Crystal	System	Theory	Remark	Enthalpy at 298 K with respect to the infinitely separated reactants [kJ mol⁻¹]
pre-reaction complex of the gas-phase protolysis Pt(CH₂CHCH₂)₂ + HCOOH → Pt(CH₂CHCH₂)(HCOO) + CH₃CHCH₂	total electron spin 0	r2SCAN-D4//ωB97X-D3(BJ)	not checked against measurements	-33.5
ligand-exchange intermediate for Ti(CH₃)Cl₃(g) + AlH₃(g) → TiHCl₃(g) + AlH₂(CH₃)(g)	total spin 0, having both the existing and the new bonds	r2SCAN-D4//ωB97X-D3(BJ)	not checked against measurements	-56.0
an intermediate of the gas-phase ligand exchange Zn(C2H5)2 + Al(CH3)3 → Zn(C2H5)(CH3) + Al(C2H5)(CH3)2	singlet, with both the old and the new bonds, off the path	PW6B95-D3(BJ)//ωB97X-D3(BJ)	not checked against measurements	-51.0
the reactant complex of the gas-phase abstraction Ta(CH3)3Cl2 + H → Ta(CH3)3Cl + HCl	doublet	PW6B95-D3(BJ)//ωB97X-D3(BJ)	not checked against measurements; strong spin-orbit coupling is left out	-5.9